DFT results

Formula & Symmetry & Functional & Remark & Enthalpy of formation [eV/atom] \\
\hline
LiAlSe2 & I-42d & HSE & doubtful: it includes the strain energy of another functional's geometry & -1.25 \\
cubic Pt$_{7}$Cr & Fm$\bar{3}$m & GGA-PBEsol & - & -0.10 \\
cubic BiY$_{2}$Te & Fd$\bar{3}$m & GGA-PBEsol & - & -1.19 \\
orthorhombic PtNiSi$_{2}$ & Pmn2$_{1}$ & DFT-LDA & doubtful: it includes the strain energy of another functional's geometry & -0.63 \\
cubic SnPd$_{4}$Ag & F$\bar{4}$3m & SevenNet-l3i5 (machine-learned potential) & - & -0.11 \\
triclinic GaAl$_{3}$P$_{4}$S$_{12}$Se$_{4}$ & P1 & rVV10 & doubtful: it includes the strain energy of another functional's geometry & -0.56 \\
KBaSb & F-43m & PET-MAD-S 1.6+D3(BJ) (machine-learned potential) & - & -1.01 \\
trigonal AlB$_{2}$N$_{2}$Sb & P3m1 & BLYP & - & 0.07 \\
tetragonal Pb$_{4}$SSe$_{2}$Te & I$\bar{4}$m2 & TPSS & doubtful: it includes the strain energy of another functional's geometry & -0.51 \\
monoclinic C$_{14}$H$_{12}$F$_{4}$Br$_{2}$N$_{2}$ & P2$_{1}$/c & rVV10 & - & -0.33 \\
orthorhombic NiFe$_{7}$ & Pmmm & r2SCAN+rVV10 & doubtful: it includes the strain energy of another functional's geometry & -0.04 \\
MnRhCoGe & F-43m & GGA-PBEsol & - & -0.31 \\